We ran GGA-PBEsol on ordered Ga₀.₂₅Al₀.₇₅P (P-43m) and found that its density is 2.795 g/cm³, its mean distance to the nearest neighbour is 2.365 Å, its lattice constant a is 5.464 Å and its mean distance from the P site to its 4 nearest neighbours is 2.366 Å.

We ran r²SCAN on CoGe₄Pt₃Zr₄ (Pm) and found that its density is 10.77 g/cm³, its mean distance to the nearest neighbour is 2.576 Å, its lattice constant a is 6.654 Å, its lattice constant b is 3.958 Å, its lattice constant c is 7.606 Å and its β of the conventional cell is 90.58 °.

When MnNi (Cmmm) is calculated with GGA-PBEsol (remark: doubtful), the density is 8.505 g/cm³, the mean distance to the nearest neighbour is 2.459 Å, the lattice constant a is 3.591 Å, the lattice constant b is 10.75 Å, the lattice constant c is 3.449 Å and the mean distance from the Ni site to its 12 nearest neighbours is 2.504 Å.

We ran r²SCAN on MgMnO₆Sn₂ (R3) and found that its density is 5.885 g/cm³, its mean distance to the nearest neighbour is 2.049 Å, its lattice constant a is 5.320 Å, its lattice constant c is 14.25 Å and its mean distance from the Mn site to its 6 nearest neighbours is 2.219 Å.